Simulation summary

Compound, Symmetry, Theory, Result
gamma-barium aluminum pentafluoride, #4, r²SCAN, computed direct gap E_g^dir 8.47 eV
hexagonal SrYbSi4N7, #186, r²SCAN, computed direct gap E_g^dir 0.47 eV; computed band-gap energy (incl. SOC) 0.57 eV